1. vacancy-ordered double perovskite Rb2WCl6 (Fm-3m), -2% biaxial strain in the (111) plane: GGA-PBEsol density of states within about 0.2 eV of the Fermi level 1.090 states/eV per atom, energy relative to the unstrained cell 3.198 meV/atom, mean in-plane stress, positive in tension -0.804 GPa
2. monoclinic zirconium tungsten titanium silicide (Zr2WTiSi4) (Pm, #6): GGA-PBEsol density of states within about 0.2 eV of the Fermi level 0.516 states/eV per atom
3. Pt3PdGe2Si2 (Pm), +1.5% biaxial strain in the (010) plane, other dimensions held: r2SCAN meta-GGA density of states within about 0.2 eV of the Fermi level 0.262 states/eV per atom, energy relative to the unstrained cell 7.624 meV/atom, mean in-plane stress, positive in tension 5.054 GPa
4. D0a Cu3Al, (010) plane strained biaxially by +1%: r2SCAN meta-GGA density of states within about 0.2 eV of the Fermi level 0.314 states/eV per atom